| formula | space group | system | functional | remark | result |
|---|---|---|---|---|---|
| CuZn | Pmmn | - | vdW-DF-cx | doubtful | average electron speed at the Fermi level 11.44 10⁵ m/s |
| La₂AgHg | Fm-3m, No. 225 | - | r2SCAN+rVV10 | - | average electron speed at the Fermi level 4.102 10⁵ m/s |
| α-Ta2C | P-3m1 | -1.5% biaxial strain in the (11-20) plane | TASK | doubtful | average electron speed at the Fermi level 5.116 10⁵ m/s |
| B19 WIr | - | +2.4% uniaxial deformation along [001], cell otherwise fixed | r2SCAN+D3(BJ) | doubtful | average electron speed at the Fermi level 5.402 10⁵ m/s |
| WCoNi₂ | I4/mmm, No. 139 | - | hybrid DFT (HSE06) | - | average electron speed at the Fermi level 4.500 10⁵ m/s |
| ordered Si₀.₅Sn₀.₂₅Ge₀.₂₅ | C2/m, No. 12 | - | DFT (PBEsol) | - | average electron speed at the Fermi level 8.753 10⁵ m/s |
| AlAs | Cmcm, No. 63 | - | SG4 | doubtful | average electron speed at the Fermi level 5.980 10⁵ m/s |
| omega-phase Ti | - | +1% uniaxial deformation along [0001], cell otherwise fixed | DFT (PBEsol) | - | average electron speed at the Fermi level 2.311 10⁵ m/s; strain energy 1.378 meV/atom; σ (uniaxial, tension positive) 2.541 GPa |
| tetragonal TiRh | - | ε_[001] = +1.5%, uniaxial | DFT (r2SCAN) | - | average electron speed at the Fermi level 3.637 10⁵ m/s; strain energy 1.293 meV/atom; σ (uniaxial, tension positive) 2.551 GPa |
| ZnIn₂ | Fm-3m, No. 225 | - | OFR2 | doubtful | average electron speed at the Fermi level 13.30 10⁵ m/s |
| YBi | Pm-3m, No. 221 | - | hybrid DFT (HSE06) | doubtful | average electron speed at the Fermi level 4.424 10⁵ m/s |
| Sr₂PtCd | R3m, No. 160 | - | DFT (PBEsol) | doubtful | average electron speed at the Fermi level 4.420 10⁵ m/s |
| CdBiSeS | R3m, No. 160 | - | DFT (PBEsol) | doubtful | average electron speed at the Fermi level 6.031 10⁵ m/s |
| LiO | P6₃/mmc, No. 194 | starting prototype: wurtzite | DFT (PBEsol) | doubtful | average electron speed at the Fermi level 1.811 10⁵ m/s |
| AuAg | P2₁/m, No. 11 | lattice fixed to that of AuIn | DFT (LDA) | doubtful | average electron speed at the Fermi level 10.36 10⁵ m/s |
| AuSnBi | I4mm, No. 107 | - | BEEF-vdW | doubtful | average electron speed at the Fermi level 8.505 10⁵ m/s |